Crystal & Space group & Case & Functional & Remark & Result \\
\hline
In2BAlSb4 & P-4m2, tetragonal & - & MACE-MPA-0 (machine-learned potential) & - & Hill shear modulus 18.48 GPa; VRH Young's modulus 49.31 GPa; elastic tensor component C11 74.34 GPa; elastic tensor component C12 23.75 GPa; elastic tensor component C13 44.80 GPa; elastic tensor component C33 79.08 GPa \\
C & - & free-standing 2D crystal, biaxial strain ε_∥ = +1.6% & WC & doubtful & vacuum work function 4.42 eV \\
Pb2FeBiO6 & P4/mmm, tetragonal & - & LAK & - & net magnetization 0.45 Bohr magnetons per atom \\
Pb2ZnI6 & P3m1, trigonal & - & PBEsol+D3 & - & reciprocal of the direction-averaged inverse hole effective mass 0.433 mₑ \\
MoCoP & Pnma, orthorhombic & - & PBE & - & net magnetization 0.00 Bohr magnetons per atom \\
NbTiGe2 & Cmmm & - & PBE & - & frequency of the lowest Γ-point optical mode (negative values denote imaginary frequencies) 25.52 1/cm \\
Zn5S2Se2Te & I-4m2, tetragonal & - & PBEsol & - & bulk elastic modulus 66 GPa \\
TiSSe & - & free-standing 2D crystal, +3% in-plane uniaxial strain perpendicular to the shortest lattice vector, other dimensions fixed & r²SCAN & - & IP 5.57 eV \\
Li2CdSiSe4 & I-4 & - & PBE+D3(BJ) & - & conduction-band effective mass 0.26 mₑ \\
In3AlGaSb5 & Cm, monoclinic & - & PBE & doubtful: the gap is so narrow that the bands may be crossed or inverted & computed direct band gap 0.034 eV \\
RbAgBr2 & P-3m1 & - & r²SCAN & - & reciprocal of the direction-averaged inverse hole effective mass 1.152 mₑ \\
TiCoNi2Al4 & Pm, monoclinic & in the TiCoNi2Si4 lattice & revPBE & - & computed band gap 0.00 eV \\
CdHgZn2S4 & P3m1, trigonal & P3m1 site ordering, fraction of unlike pairs = 40% & SevenNet-l3i5 (machine-learned potential) & - & volume per atom 23.3 Å3/atom \\
ordered GaP0.5As0.5 & P3m1, trigonal & - & PBEsol+D3(BJ) & - & bulk elastic modulus 79 GPa \\
ordered Hf0.25Ti0.75O2 & P2/m, monoclinic & (100) in-plane biaxial strain of -0.5% & SevenNet-0+D3(BJ) (machine-learned potential) & - & volume per atom 11.0 Å3/atom \\
InAlO3 & R3, rhombohedral & (0001) in-plane biaxial strain of +1.5% & HSE06@PBE & - & computed band gap 3.80 eV \\